Simulation summary

With HSE06+D3(BJ), we obtain for AuHSe (Aem2) a calculated band gap of 1.23 eV.
Calculations on Au$_3$PdHf$_2$ (P4mm) with HISS yield a calculated band gap of 0.00 eV.